DFT results

tetragonal RbTlIn2Te4 (rubidium thallium indium telluride) (space group I422, tetragonal) by HSEsol → formation energy -0.64 eV/atom
monoclinic NaSr2RhO6 (sodium strontium rhodium oxide) (space group P2_1/c, monoclinic) by DFT (PBEsol) → formation energy -1.67 eV/atom
trigonal Hg2MoSe2 (mercury molybdenum selenide) (space group P3m1, trigonal) by HSEsol → formation energy -0.44 eV/atom
CaEuAs (space group I4/mmm) by DFT (r2SCAN) → formation energy -1.16 eV/atom
orthorhombic Rb3YP2 (rubidium yttrium phosphide) (space group Ibam, orthorhombic) by DFT (r2SCAN) → formation energy -0.80 eV/atom
RhO(OH) (space group R3m), no spin by r2SCAN+U+rVV10 → formation energy -1.03 eV/atom
orthorhombic EuNiGe (europium nickel germanide) (space group Pnma, orthorhombic) by DFT (r2SCAN) → formation energy -0.54 eV/atom
CdCrF6 (space group R-3) by DFT (PBE) → formation energy -2.37 eV/atom
cubic calcium gallate (space group Fd-3m, cubic) by r2SCAN+rVV10 → formation energy -2.42 eV/atom
orthorhombic Hf2Zr3Si5 (hafnium zirconium silicide) (space group Cmcm, orthorhombic) by DFT (r2SCAN) → formation energy -0.93 eV/atom
LiIrPb (space group Pnma) by DFT (r2SCAN) → formation energy -0.07 eV/atom
triclinic Rb2AuInI6 (rubidium gold indium iodide) (space group P1, triclinic) by r2SCAN+rVV10 → formation energy -0.93 eV/atom
tetragonal W-Co-Al compound W4Co11Al5 (space group I4/m, tetragonal) by DFT (r2SCAN) → formation energy -0.22 eV/atom
monoclinic barium tungstate (space group P2_1, monoclinic) by PBE0 → formation energy -2.60 eV/atom [experiment: BaWO4 (I41/a): formation enthalpy -407.7 kcal/mol (298 K)]
elpasolite Br6Cs2NaY by r2SCAN+rVV10 → formation energy -2.11 eV/atom
tetragonal bismuth pentafluoride (space group I4/mcm, tetragonal) by r2SCAN+D4 → formation energy -1.72 eV/atom